Calculated properties

alpha-cristobalite SiO2 (101) surface carrying 4.9 × 10¹⁴ single silanols/cm², band of the bend of OH bonded to Si (mixed with the Si-O stretch of OH bonded to Si; motion of the slab's own bonds; one mode per cell) at the reacting site before the step O-H* + Ir(MeCp)(chd) → O-Ir(chd)* + MeCpH (chd = 1,3-cyclohexadiene), 1.6 nm² supercell
functional: rev-vdW-DF2
remark: not checked against measurements
infrared band strength per cell for out-of-plane polarisation: 5.8 km/mol